With r²SCAN, we obtain for an O atom (bonded to 1 In, 1 Ga and 2 Zn; 3.95 Å from the defect) at interstitial H (charge +1; as a hydroxyl; nearest metals Zn at 2.5 Å, In at 2.6 Å, Zn at 2.6 Å, In at 2.8 Å and In at 3.0 Å) in low-density amorphous InGaZnO₄ (4.75 g/cm³) (remark: not checked against measurements; a learned potential made the glass; without the cell's charged background, about 0.2 eV higher per unit of positive charge; with the core hole its sign may differ) an initial-state O 1s binding-energy shift (relative to its element's mean in the defect-free film) of 0.34 eV and an initial-state O 1s binding-energy shift (relative to the same atom without the defect) of 0.10 eV.